First-principles data

compound; symmetry; theory; mean sound velocity (Debye average) [km/s]; maximum sound velocity over all directions [km/s]; slowest speed of sound in any crystal direction [km/s]; polycrystalline specific acoustic impedance ρv_L [MRayl]; κ_min (Cahill, 300 K) [W/m-K]
tetragonal SrTe₅Th₂; I4/mcm, no. 140; r²SCAN+rVV10; 1.91; 3.63; 1.53; 23.5; 0.35